First-principles data

r²SCAN run on monoclinic BePbZn6S8 (space group Cm), neutral zinc vacancy (site 2 of 6), supercell of 32 atoms finished: average nearest-neighbor outward relaxation at the defect site = -0.043 Å, largest atomic shift in the host crystal = 0.230 Å
r²SCAN run on monoclinic PtNiCu6 (space group C2/m), neutral nickel-on-platinum antisite defect, supercell of 32 atoms finished: average nearest-neighbor outward relaxation at the defect site = -0.053 Å, largest atomic shift in the host crystal = 0.064 Å
r²SCAN run on tetragonal TiMo7 (space group P4/mmm), neutral molybdenum vacancy (site 3 of 4), supercell of 32 atoms finished: average nearest-neighbor outward relaxation at the defect site = -0.033 Å, largest atomic shift in the host crystal = 0.033 Å
r²SCAN run on SrPb3Te4 (space group Cmmm), neutral Sr vacancy, 32-atom cell finished: average nearest-neighbor outward relaxation at the defect site = 0.013 Å, largest atomic shift in the host crystal = 0.161 Å
r²SCAN run on Zr3AlO (space group Cmcm), neutral Al vacancy, 30-atom cell finished: average nearest-neighbor outward relaxation at the defect site = -0.026 Å, largest atomic shift in the host crystal = 0.080 Å
r²SCAN run on trigonal Hf2Ti3Nb3C4 (space group P3m1), neutral titanium vacancy (site 1 of 3), supercell of 48 atoms finished: average nearest-neighbor outward relaxation at the defect site = 0.055 Å, largest atomic shift in the host crystal = 0.089 Å
r²SCAN run on monoclinic In5AlP5As (space group Pm), neutral indium vacancy (site 1 of 5), supercell of 24 atoms finished: average nearest-neighbor outward relaxation at the defect site = -0.688 Å, largest atomic shift in the host crystal = 2.340 Å
r²SCAN run on tetragonal LaY4Al5 (space group P4/mmm), neutral yttrium vacancy (site 2 of 2), supercell of 40 atoms finished: average nearest-neighbor outward relaxation at the defect site = -0.396 Å, largest atomic shift in the host crystal = 0.434 Å
PBEsol run on Au7Sb3 (space group P-1), neutral Sb vacancy (8-fold site), 30-atom cell finished: average nearest-neighbor outward relaxation at the defect site = -0.106 Å, largest atomic shift in the host crystal = 0.401 Å
r²SCAN run on monoclinic SrMg3SnN4 (space group Cm), neutral magnesium vacancy (site 3 of 3), supercell of 27 atoms finished: average nearest-neighbor outward relaxation at the defect site = 0.188 Å, largest atomic shift in the host crystal = 0.328 Å
r²SCAN run on monoclinic Ti2CoCu3Al2 (space group Pm), neutral titanium vacancy (next to 4 Al, 6 Cu and 4 Ti), supercell of 32 atoms finished: average nearest-neighbor outward relaxation at the defect site = -0.056 Å, largest atomic shift in the host crystal = 0.316 Å
r²SCAN run on orthorhombic Sc4In3AlN8 (space group Pmm2), neutral aluminum-on-scandium antisite defect (site 1 of 3), supercell of 32 atoms finished: average nearest-neighbor outward relaxation at the defect site = -0.072 Å, largest atomic shift in the host crystal = 0.166 Å
r²SCAN run on monoclinic InGa5AlSb7 (space group Cm), neutral antimony-on-gallium antisite defect (site 4 of 5), supercell of 28 atoms finished: average nearest-neighbor outward relaxation at the defect site = 0.271 Å, largest atomic shift in the host crystal = 0.353 Å
r²SCAN run on Cu4GaGe (space group C2/m), neutral Ga-on-Cu antisite (next to 7 Cu, 4 Ga and 1 Ge), 24-atom cell finished: average nearest-neighbor outward relaxation at the defect site = 0.048 Å, largest atomic shift in the host crystal = 0.356 Å
r²SCAN run on tetragonal TaFePt14 (space group P4/mmm), neutral iron-on-platinum antisite defect (site 3 of 5), supercell of 32 atoms finished: average nearest-neighbor outward relaxation at the defect site = -0.033 Å, largest atomic shift in the host crystal = 0.088 Å
r²SCAN run on tetragonal RuCuZn2 (space group P4/mmm), neutral ruthenium vacancy, supercell of 32 atoms finished: average nearest-neighbor outward relaxation at the defect site = -0.040 Å, largest atomic shift in the host crystal = 0.089 Å
r²SCAN run on triclinic Ga6Al2N5As3 (space group P1), neutral gallium-on-arsenic antisite defect (site 2 of 3), supercell of 32 atoms finished: average nearest-neighbor outward relaxation at the defect site = -0.002 Å, largest atomic shift in the host crystal = 0.123 Å
r²SCAN run on monoclinic Ta2W3MoN6 (space group Cm), neutral tungsten-on-tantalum antisite defect (site 2 of 2), supercell of 36 atoms finished: average nearest-neighbor outward relaxation at the defect site = -0.006 Å, largest atomic shift in the host crystal = 0.017 Å
r²SCAN run on tetragonal Y3ZrRh4 (space group P4/mmm), neutral rhodium vacancy (8-fold site), supercell of 32 atoms finished: average nearest-neighbor outward relaxation at the defect site = -0.005 Å, largest atomic shift in the host crystal = 0.077 Å
r²SCAN run on trigonal Pt5NiAl9 (space group P3m1), neutral nickel-on-aluminum antisite defect (site 3 of 9), supercell of 45 atoms finished: average nearest-neighbor outward relaxation at the defect site = -0.036 Å, largest atomic shift in the host crystal = 0.108 Å
r²SCAN run on Tl2MnGeCl6 (space group R-3), neutral Ge-on-Tl antisite, 30-atom cell (remark: not the ground state) finished: average nearest-neighbor outward relaxation at the defect site = -0.118 Å, largest atomic shift in the host crystal = 0.911 Å
r²SCAN run on orthorhombic Pb2Sn2Se3Te (space group Pmmm), neutral tellurium-on-tin antisite defect, supercell of 32 atoms finished: average nearest-neighbor outward relaxation at the defect site = 0.165 Å, largest atomic shift in the host crystal = 0.335 Å
r²SCAN run on monoclinic Pb3SSe2 (space group P21/m), neutral selenium vacancy (site 2 of 2), supercell of 24 atoms finished: average nearest-neighbor outward relaxation at the defect site = -0.111 Å, largest atomic shift in the host crystal = 0.300 Å
r²SCAN run on orthorhombic Ta2NbVN4 (space group Pmm2), neutral niobium vacancy, supercell of 32 atoms finished: average nearest-neighbor outward relaxation at the defect site = 0.094 Å, largest atomic shift in the host crystal = 0.162 Å
r²SCAN run on monoclinic Ga5Al7 (space group C2/m), neutral gallium vacancy (next to 10 Al and 2 Ga), supercell of 36 atoms finished: average nearest-neighbor outward relaxation at the defect site = -0.048 Å, largest atomic shift in the host crystal = 0.171 Å
r²SCAN run on Mg3RhPd2Ga3 (space group P-62m), neutral Rh-on-Ga antisite, 27-atom cell finished: average nearest-neighbor outward relaxation at the defect site = 0.008 Å, largest atomic shift in the host crystal = 0.329 Å
r²SCAN run on trigonal In5AlP5Sb (space group P3m1), neutral phosphorus-on-indium antisite defect (site 1 of 5), supercell of 48 atoms finished: average nearest-neighbor outward relaxation at the defect site = -0.122 Å, largest atomic shift in the host crystal = 0.154 Å
r2SCAN+rVV10 run on triclinic Ta2W2Se5Te3 (space group P1), neutral selenium vacancy (site 4 of 5), supercell of 24 atoms finished: average nearest-neighbor outward relaxation at the defect site = -0.134 Å, largest atomic shift in the host crystal = 0.174 Å
r2SCAN+D3(BJ) run on monoclinic Bi2Sb2Se3Te3 (space group C2/m), neutral tellurium vacancy (6-fold site), supercell of 30 atoms finished: average nearest-neighbor outward relaxation at the defect site = -0.153 Å, largest atomic shift in the host crystal = 0.154 Å
PBEsol run on hexagonal FeCo6P4 (space group P-6m2), neutral phosphorus vacancy (6-fold site), supercell of 33 atoms (remark: not the ground state) finished: average nearest-neighbor outward relaxation at the defect site = 0.021 Å, largest atomic shift in the host crystal = 0.697 Å
r²SCAN run on trigonal Ag8Cu (space group P-31m), neutral copper-on-silver antisite defect (next to 9 Ag and 3 Cu), supercell of 27 atoms finished: average nearest-neighbor outward relaxation at the defect site = -0.048 Å, largest atomic shift in the host crystal = 0.058 Å
r²SCAN run on orthorhombic ZrTi7N8 (space group Cmmm), neutral titanium vacancy (site 2 of 4), supercell of 32 atoms finished: average nearest-neighbor outward relaxation at the defect site = 0.059 Å, largest atomic shift in the host crystal = 0.103 Å